{"formula": "OsAl", "sg": "Pm-3m", "case": "free-standing (100) nanofilm (thickness 1.95 nm), 13 atomic planes, both outermost planes Al, [010] transport at 300 K", "xc": "RPBE on rescaled r2SCAN geometries", "remark": "not checked against measurements", "Sharvin conductance per unit width [G₀/nm]": 25.7, "area-specific ballistic conductance G_bal/A [×10¹⁵ S/m²]": 1.01, "ballistic conductance per area normalized to the bulk value": 0.820, "ratio of electrical conductivity to that of the bulk for a common constant relaxation time": 0.730}
{"formula": "Al3Ir", "sg": "P63/mmc", "case": "free-standing (0001) nanofilm (thickness 0.39 nm), 3 atomic planes, both surfaces ending in Al 1.32 Å above the adjacent Al/Ir plane as cut, [11-20] transport direction, at 300 K", "xc": "RPBE on rescaled r2SCAN geometries", "remark": "not checked against measurements; very sensitive to the Fermi level; run without spin, though it may be magnetic", "Sharvin conductance per unit width [G₀/nm]": 3.62, "area-specific ballistic conductance G_bal/A [×10¹⁵ S/m²]": 0.716, "ballistic conductance per area normalized to the bulk value": 2.77, "ratio of electrical conductivity to that of the bulk for a common constant relaxation time": 1.35}
{"formula": "Ag", "sg": "Fm-3m", "case": "free-standing (111) nanofilm (thickness 1.19 nm), 5 atomic layers thick, top surface covered by an ordered nitrogen overlayer at 6.9 atoms nm⁻², T = 300 K, current ∥ [10-1]", "xc": "r²SCAN", "remark": "not checked against measurements; magnetic here, unlike the bulk, perhaps spuriously; functionals differ widely on its moments; the adsorbed layer is unstable against desorbing as molecules", "Sharvin conductance per unit width [G₀/nm]": 8.23, "area-specific ballistic conductance G_bal/A [×10¹⁵ S/m²]": 0.538, "ballistic conductance per area normalized to the bulk value": 0.593, "ratio of electrical conductivity to that of the bulk for a common constant relaxation time": 0.387, "majority-spin ballistic conductance fraction G_maj/(G_maj + G_min) [%]": 49, "ballistic conductance normalised by that of the bare film for the same transport direction": 0.584}
{"formula": "Pt2Si", "sg": "I4/mmm", "case": "free-standing (101) nanofilm (thickness 1.32 nm), 12-atomic-layer slab, both surfaces Pt-terminated, unrelaxed spacing of 0.82 Å to the subsurface Si layer, T = 300 K, transport along [1-1-1]", "xc": "r²SCAN", "remark": "not checked against measurements", "Sharvin conductance per unit width [G₀/nm]": 7.37, "area-specific ballistic conductance G_bal/A [×10¹⁵ S/m²]": 0.434, "ballistic conductance per area normalized to the bulk value": 0.540, "ratio of electrical conductivity to that of the bulk for a common constant relaxation time": 0.386}